First-principles data

GaAlSb2 (P-4m2), W on Al's site, an ordered alloy / r2SCAN+rVV10 with HSE06 band edges / most positive stable charge state 1 e
cristobalite-like germanium(IV) selenide (No. 122), Cu atom occupying a Ge lattice site / r2SCAN+rVV10 with HSE06 band edges (remark: a charge may not be stable; a further charge may be stable; this method missed its lab check) / most positive stable charge state 2 e / lowest stable charge state q -3 e
InAl3P4 (P-43m), La on Al's site, an ordered alloy / DD-RSH-CAM / most positive stable charge state 1 e / lowest stable charge state q 0.00 e
orthorhombic diantimony triselenide, Sn atom occupying a Sb lattice site, substitutional on Wyckoff letter c (multiplicity 4), selenium coordination number 5, mean neighbour distance 2.84 Å / DD-RSH-CAM (remark: this method missed its lab check) / most positive stable charge state 1 e / lowest stable charge state q -1 e
Si2CN4 (Aea2), Bi on Si's site / r2SCAN with HSE06 band edges (remark: a further charge may be stable; this method missed its lab check) / most positive stable charge state 1 e
rhombohedral Bi2Se3 (R-3m), interstitial K / DD-RSH-CAM (remark: a lower state may be missing; this method missed its lab check) / most positive stable charge state 1 e / lowest stable charge state q 0.00 e
ordered Mg0.5Zn0.5O (No. 26), Zr atom occupying a Mg lattice site, ordered phase of the alloy / r2SCAN with HSE06 band edges (remark: a further charge may be stable) / most positive stable charge state 2 e / lowest stable charge state q 1 e
cuprite red copper oxide, Ir atom occupying a Cu lattice site / HSE06 hybrid DFT (remark: a further charge may be stable) / most positive stable charge state 1 e / lowest stable charge state q -1 e
ordered GeSe0.25S0.75 (No. 2), Hf atom occupying a Ge lattice site, ordered alloy, Wyckoff position 2i, coordinated by 3 S at an average distance of 2.44 Å / HSE06 hybrid DFT (remark: a further charge may be stable) / most positive stable charge state 2 e / lowest stable charge state q 0.00 e
wurtzite indium mononitride (No. 186), Pt atom occupying an In lattice site / DD-RSH-CAM (remark: a lower state may be missing; a further charge may be stable; this method missed its lab check) / most positive stable charge state 3 e
WO3 (tungstia) (No. 14), Sr atom occupying a W lattice site / DD-RSH-CAM (remark: a further charge may be stable) / most positive stable charge state 4 e / lowest stable charge state q -4 e
luzonite Ga3AlAs4 (P-43m), Sr on Ga's site, an ordered alloy / DD-RSH-CAM (remark: a lower state may be missing; a further charge may be stable; this method missed its lab check) / most positive stable charge state 0.00 e / lowest stable charge state q -1 e
ferroelectric LiNbO3 (R3c), Ir on Nb's site / r2SCAN with HSE06 band edges (remark: a further charge may be stable) / most positive stable charge state 4 e / lowest stable charge state q -2 e
rhombohedral barium metatitanate (No. 160), Ru interstitial defect / DD-RSH-CAM (remark: a lower state may be missing; a further charge may be stable; the carriers may be the host's own; a charge may not be stable; this method missed its lab check) / most positive stable charge state 6 e
GaAl3P4 (P-43m), interstitial Co, an ordered alloy / DD-RSH-CAM (remark: a lower state may be missing; a further charge may be stable; this method missed its lab check) / most positive stable charge state 2 e / lowest stable charge state q 0.00 e
orthorhombic perovskite lead(II) zirconate (No. 55), Cd atom occupying a Zr lattice site / HSE06 hybrid DFT (remark: a further charge may be stable) / most positive stable charge state 0.00 e / lowest stable charge state q -2 e
corundum-type gallium sesquioxide, Pt interstitial defect / DD-RSH-CAM (remark: a lower state may be missing; a charge may not be stable; the carriers may be the host's own; the guest may have taken a host atom's site; this method missed its lab check) / most positive stable charge state 5 e
ordered Mg0.5Zn0.5Se (No. 115), As atom occupying a Se lattice site, ordered phase of the alloy / HSE06 hybrid DFT (remark: a charge may not be stable; a further charge may be stable; not checked against measurements) / most positive stable charge state 4 e
ScAl7N8 (Cm), interstitial Ar, an ordered alloy / HSE06 hybrid DFT (remark: the carriers may be the host's own; a lower state may be missing; the guest may have taken a host atom's site; a further charge may be stable; this method missed its lab check) / most positive stable charge state 3 e
ordered Hf0.5Zr0.5O2 (No. 4), Ag interstitial defect, ordered phase of the alloy / r2SCAN with HSE06 band edges (remark: a further charge may be stable; a lower state may be missing; the carriers may be the host's own) / most positive stable charge state 3 e
zircon (ZrSiO4), Li atom occupying a Si lattice site / DD-RSH-CAM (remark: the carriers may be the host's own; a charge may not be stable) / most positive stable charge state 3 e
ordered AlSb0.125As0.875 (No. 216), F interstitial defect, ordered phase of the alloy / DD-RSH-CAM (remark: a lower state may be missing; this method missed its lab check) / most positive stable charge state 1 e / lowest stable charge state q -1 e
rhombohedral dibismuth tritelluride (No. 166), Fe interstitial defect / r2SCAN+rVV10 with HSE06 band edges (remark: a lower state may be missing; a further charge may be stable; a charge may not be stable; this method missed its lab check) / most positive stable charge state 3 e
ordered Mg0.75Cd0.25Te (No. 215), In atom occupying a Cd lattice site, ordered phase of the alloy / HSE06 hybrid DFT (remark: this method missed its lab check) / most positive stable charge state 1 e / lowest stable charge state q -1 e
ordered Mg0.25Zn0.75Se (No. 215), Ba atom occupying a Zn lattice site, ordered phase of the alloy / r2SCAN with HSE06 band edges (remark: a further charge may be stable) / most positive stable charge state 1 e / lowest stable charge state q 0.00 e
B-ditantalum pentoxide, Bi atom occupying a Ta lattice site / HSE06 hybrid DFT (remark: a further charge may be stable) / most positive stable charge state 1 e
cubic scandium sesquioxide, As atom occupying an O lattice site / r2SCAN with HSE06 band edges (remark: the carriers may be the host's own; a charge may not be stable; a further charge may be stable; this method missed its lab check) / most positive stable charge state 7 e
cubic zinc monosulfide, K interstitial defect / r2SCAN with HSE06 band edges (remark: a lower state may be missing; a further charge may be stable) / most positive stable charge state 1 e / lowest stable charge state q 0.00 e
c-boron nitride, Ir atom occupying a B lattice site / HSE06 hybrid DFT / most positive stable charge state 2 e
Ta3N5 (tritantalum pentanitride) (No. 63), Ag interstitial defect / HSE06 hybrid DFT (remark: a lower state may be missing; a charge may not be stable; a further charge may be stable; this method missed its lab check) / most positive stable charge state 3 e
Dy2O3 (dysprosium sesquioxide) (No. 206), Ba atom occupying a Dy lattice site, substitutional site 8a, coordination number 6 with O ligands, mean bond length at the site 2.28 Å / DD-RSH-CAM (remark: a further charge may be stable; this method missed its lab check) / most positive stable charge state 1 e / lowest stable charge state q -1 e
tungstenite (tungsten(IV) sulfide) (No. 194), C atom occupying a W lattice site / DD-RSH-CAM (remark: a further charge may be stable) / most positive stable charge state 0.00 e